DFT results

Crystal	Space group	System	Method	Remark	Result
YAlSi2	P-3m1	-	OFR2	-	E_f -0.48 eV atom⁻¹
AuSn	P6/mmm, #191	-	r²SCAN	doubtful	DOS within ~0.2 eV of E_F 0.465 states/eV per atom
TbMn4Au	F-43m, #216	-	SevenNet-0 (machine-learned potential)	not the ground state	atomic volume 14.9 Å^3/atom
ZrTi5AlP2	Amm2, #38	-	HSE06	-	E_f -0.78 eV atom⁻¹
MgIrRuFeC	Pmmm, #47	-	PBEsol	not the ground state	lowest zone-center optical phonon frequency (negative if imaginary) 83.00 cm^-1
Hf7Si	I4/mmm, #139	-	PBEsol	-	reflectance R at λ = 589 nm 57.67 %; n at 589 nm 2.905; n at 193 nm 1.194; 193 nm extinction coefficient 2.405
Fe3Co4Ni3	P3m1	-	MACE-MPA-0 (machine-learned potential)	-	lowest zone-center optical phonon frequency (negative if imaginary) 37.61 cm^-1
Ga5Al3TeSe7	P3m1, #156	under 1.5 GPa	rev-vdW-DF2	-	electron effective mass m* 0.41 mₑ